1. monoclinic La12Ni8O27 (Cm), element: O, face: (0 0 1): r2SCAN+U energy to create one oxygen vacancy on a crystal facet 3.60 eV
2. triclinic NaFeAs2O7 (P-1): r2SCAN+U energy to create one oxygen vacancy on a crystal facet 1.40 eV
3. triclinic ZnFe7O12 (P-1), element: O: r2SCAN+U energy to create one oxygen vacancy on a crystal facet 1.69 eV
4. orthorhombic CoVO4 (Cmcm), element: O: r2SCAN+U energy to create one oxygen vacancy on a crystal facet 0.30 eV
5. Ni9O14 (C2): r2SCAN+U energy to create one oxygen vacancy on a crystal facet 0.56 eV
6. monoclinic W2O3(PO4)2 (P21/c), element: O, u: W 0: r2SCAN+U with 0 eV on W energy to create one oxygen vacancy on a crystal facet 3.27 eV
7. orthorhombic YWO4 (Cmmm): r2SCAN+U energy to create one oxygen vacancy on a crystal facet 4.62 eV
8. Ca2FeScO6 (P21/c), element: O: r2SCAN+U energy to create one oxygen vacancy on a crystal facet 0.11 eV
9. rhombohedral CoV(BO3)2 (R-3), element: O: r²SCAN energy to create one oxygen vacancy on a crystal facet 3.74 eV
10. orthorhombic Y3BiO7 (Cmcm), element: O: r²SCAN energy to create one oxygen vacancy on a crystal facet 0.67 eV
11. trigonal KFeMo2O8 (P-3m1), element: O: r2SCAN+U energy to create one oxygen vacancy on a crystal facet 3.25 eV
12. orthorhombic sodium bismuthate (Pnma), element: O, face: (0 0 1): r²SCAN energy to create one oxygen vacancy on a crystal facet -0.79 eV
13. beta′-molybdenum trioxide, element: O: r2SCAN+U energy to create one oxygen vacancy on a crystal facet 2.75 eV
14. copper molybdate-III (P-1), element: O: r2SCAN+U energy to create one oxygen vacancy on a crystal facet 2.78 eV
15. monoclinic BiMnO(PO4) (P21/c): r2SCAN+U energy to create one oxygen vacancy on a crystal facet 3.84 eV
16. monoclinic Cs2CuV2O8 (P21), element: O: r2SCAN+U energy to create one oxygen vacancy on a crystal facet 1.01 eV
17. tetragonal Bi2NiO6 (P42/mnm), element: O: r2SCAN+U energy to create one oxygen vacancy on a crystal facet -0.21 eV
18. MgNiO3 (R-3), element: O: r2SCAN+U energy to create one oxygen vacancy on a crystal facet 1.20 eV
19. tetragonal TaMo2O6 (P42nm): r2SCAN+U energy to create one oxygen vacancy on a crystal facet 3.38 eV
20. CaPbV2O8 (C2), element: O: r²SCAN energy to create one oxygen vacancy on a crystal facet -0.47 eV
21. Fe2Si4O11 (P-1), element: O: r2SCAN+U energy to create one oxygen vacancy on a crystal facet 6.32 eV
22. rhombohedral PbMgO3 (R-3), element: O, face: (1 1 0): r²SCAN energy to create one oxygen vacancy on a crystal facet -0.10 eV
23. orthorhombic Co3Mn2O8 (Imm2), element: O: r2SCAN+U energy to create one oxygen vacancy on a crystal facet 2.36 eV
24. monoclinic Co2Mn4O11 (C2/c): r2SCAN+U energy to create one oxygen vacancy on a crystal facet 1.67 eV